DFT results

With ωB97X-D3(BJ), we obtain for gaseous NF3⁻ (doublet, much stretched, anion of: nitrogen trifluoride) a minimum N-F distance of 1.378 angstrom.
With scalar-relativistic PBE0, we obtain for a pair of neutral N and Zr atoms in vacuum (lowest state identified, atoms colliding head-on, vs. initial relative kinetic energy) (remark: not checked against measurements) a r_min at 1000 eV of 0.4155 angstrom and a r_min at 3000 eV of 0.2681 angstrom.
Calculations on the monoclinic P21/c phase of HfO2 with 3.12% of the O atoms removed for charge compensation and 12.5% of the cations replaced by Al, layer by layer, in adjacent cation planes normal to the b axis of the ferroelectric phase (Hf28Al4O62 cell at its equilibrium lattice parameters) with DFT (PBEsol) (remark: not checked against measurements) yield an average ion-clamped dielectric constant ε∞ of 4.69.
Calculations on CHNH on N-terminated ε-TaN(10-11) with rev-vdW-DF2 yield a net QTAIM charge on the adsorbate of -1.15 e, a work-function difference between the surface with and without the adsorbate, one adsorbate per 1.12 nm² of -0.39 eV and an upper end of the adsorbate's harmonic vibrational spectrum of 3415 1/cm.
With r2SCAN meta-GGA, we obtain for a Ga atom (with a share of the trapped electrons; neighbours O at 1.87, 1.91 and 1.96 Å; nearest metal In at 2.73 Å; 4.15 Å from the defect) at interstitial H (charge -1; as a hydroxyl; nearest metals Ga at 2.4 Å, Zn at 2.6 Å, In at 2.7 Å, In at 2.7 Å and Zn at 3.0 Å) in amorphous phase of In-Ga-Zn-O with 1:3:6 cation stoichiometry (remark: such values missed their lab check; a learned potential made the glass; metals trap two of the electrons, and in HSE06 such forms are almost never as stable as charge +1) a gallium-71 quadrupolar coupling C_Q of 17.1 MHz and an EFG asymmetry parameter η of 0.60.
Calculations on initially clean rutile SnO2(110) with 1.6 adsorbed HCl molecules per nm² (surface unit cell of 1.29 nm²) with rev-vdW-DF2//r2SCAN+rVV10 (remark: sensitive to the slab's thickness) yield a vacuum potential energy step change from the unmodified surface, relative to the deep-slab potential of -0.02 eV.
With r2SCAN meta-GGA, we obtain for an extra Mo atom in amorphous Ta4N5 (relaxed from the largest voids, mean over sites) (remark: this method missed its lab check; a learned potential made the glass; the glass settled further at some sites; single hops understate the barrier to diffusion) a lowest single-hop migration barrier of 1.55 eV and a transition-state solution energy for the easiest hop, relative to bulk molybdenum of 2.69 eV.
Calculations on splitting of chemisorbed RuH2 into adsorbed RuH and a hydrogen adatom on Al-terminated RuAl(100) with harmonic transition-state theory on optB88-vdW//rev-vdW-DF2 (remark: the same calculation in rev-vdW-DF2 missed its lab check on barriers) yield a log10 of the rate constant of the forward reaction in s⁻¹ at 200 °C of 2.0, a log10 of the rate constant of the forward reaction in s⁻¹ at 300 °C of 4.1, a log10 of the rate constant of the forward reaction in s⁻¹ at 400 °C of 5.6 and a log10 kb (s⁻¹ per site, unit coverages) at 300 °C of 9.9.
With rev-vdW-DF2, we obtain for SiH2CH3 adsorbed on Ru(0001) (remark: this method missed its lab check; a bond is so stretched that an adsorbate may be little more than its pieces) a formation energy E_f with respect to gaseous CH4, SiH4 and H2 of -2.53 eV.
Calculations on the electron-induced breakup of a free Sb(SiH3) molecule into atomic antimony, the SiH3⁺ cation and 2 outgoing electrons with ωB97M-V//ωB97X-D3(BJ) (remark: not checked against measurements) yield a 0 K thermochemical threshold energy of 10.22 eV.
Calculations on the recoil ejection of O from the surface of rearranged form of amorphous SiO2 with OH (single trajectory, O bonded to 2 Si atoms of the slab and 1.59 Å lower than the highest atom, given 12.58 eV of kinetic energy along the outward normal, 1.45 nm² supercell, T = 0 K) with r2SCAN molecular dynamics (remark: a learned potential made the glass) yield a potential energy gained by the system at time 56.79 fs of 10.29 eV, a potential energy gained by the system at time 68.79 fs of 9.98 eV, a potential energy gained by the system at time 82.29 fs of 9.89 eV and a potential energy gained by the system at time 94.29 fs of 9.59 eV.
Calculations on the D513 Ni2Al3(11-20) / 7.4 F atoms per nm² / D513 Ni2Al3(11-20) junction (lower layer first, close-packed rows parallel) with r2SCAN + Landauer transport (remark: this method missed its lab check on sharp joins of pure metals; an idealized interface; a lower structure may exist) yield an areal resistance of 1.48 fΩ m², a mean electron reflectance of 45.5 % and a ballistic Landauer conductance per unit area of 0.3078 ×10¹⁵ S/m².
With PBE0-D3(BJ)//ωB97X-D3(BJ), we obtain for the gas-phase reaction SiCl3(CH2CH2CH3) + Si(CH3)(OSiH3)3 → SiCl2(CH3)(CH2CH2CH3) + SiCl(OSiH3)3 (second reactant: a molecular model of a methyl; surface modeled: a low-k organosilicate) (remark: not checked against measurements) a Δ‡H at 298 K (singlet PES, referenced to separated reactants) of 256.4 kJ mol⁻¹.
Calculations on the etch step (*N)2SiF2 + HF(g) → (*N)SiF3 + *NH (HF breaking the Si-N back bond; once the site has reacted with 1 HF; the site also has a dative bond to *NH2) on β-Si3N4(0001) with F and NH coverages of 6.0 and 6.0 nm⁻² (1.50 nm² supercell) with transition-state theory on HSE06-D3(BJ)//r2SCAN+rVV10 (remark: r2SCAN+rVV10 missed its lab check on barriers; a lower adsorbed state, with the proton already passed, may exist) yield a log10 of the rate constant in s⁻¹ for passage from the adsorbed state through the TS at 25 °C of -4.9, a log10 of the rate constant in s⁻¹ for passage from the adsorbed state through the TS at 250 °C of 2.3 and a log10 of the rate constant in s⁻¹ for passage from the adsorbed state through the TS at 600 °C of 6.1.
Calculations on wurtzite AlN with Ca on 8.33% of the cation sites and Ti on 8.33% of the cation sites ((0001) film at -3% biaxial strain, one quasi-random Al40Ca4Ti4N48 cell, single domain) with DFT (PBEsol) (remark: not checked against measurements) yield an elastic tensor component C11 of 351 GPa, an elastic tensor component C12 of 167 GPa, an elastic tensor component C13 of 122 GPa, an elastic tensor component C33 of 346 GPa and an elastic tensor component C44 of 78 GPa.
With optB88-vdW//rev-vdW-DF2, we obtain for Mo(NH)I2(ads) on β-Mo2N(001) (Mo/N-term.) (remark: the same calculation in rev-vdW-DF2 missed its lab check; the program warned about an electronic state; some starts fell apart, so it may be short-lived) a formation energy taking Mo(s), HI(g), NH3(g) and H2(g) as the reference states of -4.27 eV.
Calculations on Au2InGa2 [P63/mmc] with PBEsol + Boltzmann transport (remark: the same calculation in r2SCAN missed its lab check) yield an electron-phonon resistivity at 373 K along [100] of 12.9 μΩ cm, an electron-phonon resistivity at 373 K along [001] of 28.1 μΩ cm and a phonon-limited electrical resistivity at 373 K, averaged over directions of 15.7 μΩ cm.
With HSE06 on r2SCAN geometries, we obtain for an O atom (bonded to 2 In and 2 Ga at 1.96 to 2.18 Å) in amorphous In-Ga oxide (In:Ga = 1:2) (defect-free, quenched sample 1) (remark: such values missed their lab check; a learned potential made the glass) a ¹⁷O NMR quadrupolar coupling parameter C_Q of -3.29 MHz.
Calculations on the gas-phase dissociation TiCp(NMe2) → Ti(NMe2) + Cp with r2SCAN-D4//ωB97X-D3(BJ) (remark: not checked against measurements; a ground state's spin is unsure) yield a bond dissociation energy D_0 of 4.20 eV.
Calculations on CH4/Si(100)-(2×1)-Cl (one Cl bonded to each dimer atom) (molecularly adsorbed at 0.85 per nm²) with RPBE-D3//r2SCAN+rVV10 (remark: not checked against measurements) yield a ΔE_ads (negative means binding) of -0.11 eV.
Calculations on the Ia-3 phase of In2O3 in which hydrogen substitutes for 4.17% of the oxygen atoms (1.9×10²¹ dopants per cm³) (periodically repeated neutral dopants, lattice constants fixed at the undoped r2SCAN values, no SOC) with HSE06 on r2SCAN geometries (remark: not checked against measurements; the Fermi level is uncertain) yield a Fermi energy EF above the conduction-band minimum (CBM) of 1.283 eV.
With r2SCAN meta-GGA, we obtain for a Ga atom (bonded to 4 O; 2.44 Å from the defect) at interstitial H (charge +1; as a hydroxyl; nearest metals Ga at 2.4 Å, In at 2.7 Å, Zn at 2.9 Å, In at 2.9 Å and Zn at 3.2 Å) in amorphous InGaZnO4 of low density (4.75 g/cm³) (remark: not checked against measurements; a learned potential made the glass; without the cell's charged background, about 0.2 eV higher per unit of positive charge; with the core hole its sign may differ) an initial-state contribution to the Ga 1s binding energy shift from the average over Ga atoms in the defect-free film of 0.22 eV and an initial-state ΔBE(Ga 1s) vs. the same atom without the defect of 0.58 eV.
With optB88-vdW//ωB97M-V, we obtain for the gas-phase reaction Ni(dmap)2 → NiH(dmap) + CH3N(CH3)CH2C(CH3)O (dmap: 1-dimethylamino-2-propoxide) (remark: the same calculation in ωB97M-V missed its lab check on main-group barriers; the saddle lies below the separated products; a ground state's spin is unsure; the products need a change of spin) a ΔH‡(298 K), single step of 144.0 kJ mol⁻¹.
Calculations on H_i–P_Si in 4H-SiC [P63mc] (lowest-energy structure taken separately for each charge) with r2SCAN meta-GGA (remark: not checked against measurements) yield a lowest eigenvalue of the elastic dipole tensor in charge state 0 (positive for lattice expansion) of -1.1 eV, an intermediate eigenvalue of the elastic dipole tensor in charge state 0 (positive for lattice expansion) of 0.3 eV and a largest eigenvalue of the defect force-dipole tensor at charge 0 (positive when the defect expands the lattice) of 2.2 eV.